Calculated properties

[r2SCAN shifted to the HSE06 gap] tetragonal LiTlZn2O4 (#121): ordinary-ray index of refraction at a wavelength of 589 nm = 2.44, refractive index n_c at 589 nm = 2.45
[r2SCAN] CuNiSe4 (P21/c): number of electrons in occupied 3d states per Cu atom = 9.6, centre of gravity of the occupied Cu 3d states with respect to the Fermi energy = -2.61 eV, number of electrons in occupied 3d states per Ni atom = 8.6, centre of gravity of the occupied Ni 3d states with respect to the Fermi energy = -2.72 eV, number of electrons in occupied 4p states per Se atom = 4.4, centre of gravity of the occupied Se 4p states with respect to the Fermi energy = -4.01 eV
[r2SCAN+U] trigonal BaInCr2O8 (#147): Cr–O nearest-neighbor distance = 1.63 Å, In–O nearest-neighbor distance = 2.14 Å, Ba–O nearest-neighbor distance = 2.91 Å
[r2SCAN] Ba2ZrIrO6 (Fm-3m): net magnetic moment μ = 0.10 μB per atom
[r2SCAN] cubic HfCo4Ga (#216): number of electrons in occupied 5d states per Hf atom = 3.3, centre of gravity of the occupied Hf 5d states with respect to the Fermi energy = -3.02 eV, number of electrons in occupied 3d states per Co atom = 7.7, centre of gravity of the occupied Co 3d states with respect to the Fermi energy = -2.79 eV, number of electrons in occupied 4s states per Ga atom = 1.2, centre of gravity of the occupied Ga 4s states with respect to the Fermi energy = -7.57 eV
[r2SCAN] tetragonal La2AgZn3Al4 (#115): bulk modulus = 79 GPa
[r2SCAN] CsMn(SeO4)2 (C2/m): n-type DOS effective mass = 7.9 m_e, effective density of states in the conduction band at 300 K = 5.6e+20 cm^-3, energy separation to the next conduction band of the same spin = 1.77 eV, hole mass = 9.9 m_e, hole density-of-states effective mass = 12 m_e, VB effective density of states at 300 K = 1.1e+21 cm^-3
[r2SCAN] tetragonal La2ScPd9 (#123): CIELAB lightness L* = 77, CIELAB a* (+ red, − green) = -2, colour coordinate b* = -2, CIELAB chroma = 3
[r2SCAN] orthorhombic Cu2C2N3H2Cl2 (#74): bare plasma frequency ω_pl = 0.18 eV, v_F,rms = 0.79 ×10⁵ m/s, minimum unscreened plasma frequency = 0.11 eV, maximum plasma frequency = 0.24 eV, ρλ along the most favorable axis = 739 ×10⁻¹⁶ Ω m², transport spin polarization = -100 %
[r2SCAN+U+rVV10] MnSO4·4H2O (P21/c): number of electrons in occupied 3d states per Mn atom = 5.2, VBM-referenced center of mass of the occupied Mn 3d partial DOS = -1.79 eV, number of electrons in occupied 1s states per H atom = 0.4, VBM-referenced center of mass of the occupied H 1s partial DOS = -8.09 eV, number of electrons in occupied 3p states per S atom = 1.2, VBM-referenced center of mass of the occupied S 3p partial DOS = -7.27 eV
[r2SCAN] tetragonal U2Ir2In (#127): density of states at the Fermi energy = 1.00 per eV per atom
[r2SCAN+rVV10] triclinic C24H46Cl2P2Pt (#2): theoretical energy band gap = 3.38 eV
[r2SCAN with spin–orbit coupling] monoclinic Tl3Al7S12 (#4): valence-band spin-splitting energy = 0.00 meV, conduction-band spin splitting Δ_c = 41 meV
[r2SCAN] cubic LaYZnIn (#216): V/N = 27.0 Å³ per atom
[r2SCAN] CoInPaS3 (Cmcm): DOS(E_F) (with SOC) = 0.23 per eV per atom
[r2SCAN] SrCa2GeN (P4/mmm): CIELAB lightness L* = 49, CIELAB a* (+ red, − green) = 0.00, colour coordinate b* = -15, CIELAB chroma = 15
[r2SCAN] tetragonal BaMg4In2 (#136): CIELAB lightness L* = 86, CIELAB a* (+ red, − green) = 0.00, colour coordinate b* = 0.00, CIELAB chroma = 1
[r2SCAN] rhombohedral Y6PoO12 (#148): electron effective mass = 1.40 m_e
[r2SCAN] cubic CrFeAs (#216): elastic modulus c11 = 131 GPa, elastic modulus c12 = 46.7 GPa, elastic modulus c44 = 55.4 GPa
[r2SCAN] tetragonal YMnIrSi2 (#119): absolute value of the spin moment μ_S at the Mn site (SOC included) = 3.21 μB
[r2SCAN shifted to the HSE06 gap] trigonal AcZrRuO6 (#149): long-wavelength index of refraction = 2.18, electronic dielectric constant = 4.73, index of refraction at 589 nm = 2.28, long-wavelength birefringence = 0.070, birefringence at 589 nm = 0.069, Abbe no. = 12
[r2SCAN] hexagonal HfNiCuAl (#186): Hf-5d N(E_F) per eV per Hf atom = 1.00, Ni-3d N(E_F) per eV per Ni atom = 0.64, Cu-3d N(E_F) per eV per Cu atom = 0.17, Al-3p N(E_F) per eV per Al atom = 0.40
[r2SCAN] cubic BaSr3Ag (#221): bare plasma frequency ω_pl = 2.58 eV, v_F,rms = 4.08 ×10⁵ m/s, ρλ = 32.3 ×10⁻¹⁶ Ω m², transport spin polarization = 10 %
[r2SCAN] SrCaNp2O8 (P2/c): absolute value of the spin moment μ_S at the Np site (SOC included) = 0.87 μB
[r2SCAN+rVV10 shifted to the HSE06 gap] monoclinic GaCrTe3 (#11): long-wavelength index of refraction = 3.45, electronic dielectric constant = 11.9, index of refraction at 589 nm = 3.98, long-wavelength birefringence = 0.334, birefringence at 589 nm = 1.242, photon energy hν at the 1 per micron onset of direct absorption = 0.89 eV
[r2SCAN] Zr3Cu2Zn7 (R-3m): EFG tensor eigenvalue V_zz for Cu = -1.94 ×10²¹ V/m², η_Q(Cu) = 0.00, Cu NQCC (absolute value) = 10.3 MHz, highest NQR transition frequency for Cu = 5.17 MHz
[r2SCAN] K2LiBP2O8 (P21/c): bulk modulus = 55 GPa
[r2SCAN] rhombohedral Y3Fe7Cu2 (#166): density of states at the Fermi energy = 0.72 per eV per atom
[r2SCAN] rhombohedral SrCo2Ga (#166): volume-normalised absorption cross-section of a small spherical particle in water over 400–700 nm = 22 μm²/μm³, volume-normalised absorption cross-section of a small spherical particle in water over 700–1350 nm = 6.7 μm²/μm³
[r2SCAN] Hf2Co2Ir2ZnIn (P-4m2): absolute value of the spin moment μ_S at the Co site (SOC included) = 1.39 μB
[r2SCAN] orthorhombic Nb5Sn (#65): formation energy = -0.12 eV per atom
[r2SCAN] tetragonal Y3ZnAl2 (#123): formation energy = -0.43 eV per atom